Simulation summary

PBE run on CeTcSi2 (P-1) finished: magnetic moment per atom = 0.1 μB per atom
r2SCAN+U run on NiCr(BO3)2 (R-3) finished: largest site-resolved magnetic moment = 1.83 μ_B, μ_0M_s = 0.00 T, lowest energy among non-FM spin configurations, referenced to FM = -26 meV per magnetic atom
r2SCAN+U run on monoclinic Li4CoO3(O2) (No. 12) finished: magnetic moment per atom = 0.0 μB per atom
rev-vdW-DF2 run on AsClF4 (Pmmn) finished: lattice energy = 33.5 kJ mol⁻¹
optB86b-vdW run on trigonal CaSn2Cl6 (No. 143) finished: density = 3.42 g/cc
r2SCAN+rVV10 run on tetragonal rubidium indium diselenide (RbInSe2) (No. 140) finished: density = 4.99 g/cc, decomposition energy ΔE_d (compound minus competing phases) = -59 meV per atom, cohesive energy per atom = 3.34 eV/atom
r²SCAN run on orthorhombic AgRuO3 (No. 62) finished: magnetic moment per atom = 0.0 μB per atom
PBE run on tetragonal Cs2SrI6 (No. 128) finished: ΔE_f = -1.1 eV/atom
r2SCAN+U run on tetragonal Ba3MnNbO7 (No. 107) finished: density = 6.26 g/cc, decomposition energy ΔE_d (compound minus competing phases) = 34 meV per atom, Fermi-level density of states = 0.11 per eV per atom
r2SCAN+U+rVV10 run on tetragonal FrRaCrF5 (No. 139) finished: calculated band gap = 2.4 eV
r2SCAN+rVV10 run on monoclinic As2O2Cl6 (No. 12) finished: calculated E_g (direct) = 2.77 eV
HSE06 run on tetragonal Al2BiAs (No. 122) finished: calculated band gap = 1.4 eV
r2SCAN+U run on monoclinic LiVMoO6 (No. 8) finished: Li capacity of the first oxidation step = 72 mAh/g, Q_red (first step, Li uptake) = 54 mAh/g
r²SCAN run on CsFe2O4 (P6322) finished: bulk modulus = 46 GPa, shear modulus of elasticity = 19 GPa, modulus of elasticity in tension = 50 GPa
r2SCAN+U run on monoclinic CrAs2O7 (No. 14) finished: largest site-resolved magnetic moment = 1.70 μ_B, μ_0M_s = 0.17 T, lowest energy among non-FM spin configurations, referenced to FM = 2 meV per magnetic atom
r2SCAN+U run on FeVSbO6 (P42nm) finished: density = 5.63 g/cc, decomposition energy ΔE_d (compound minus competing phases) = -5 meV per atom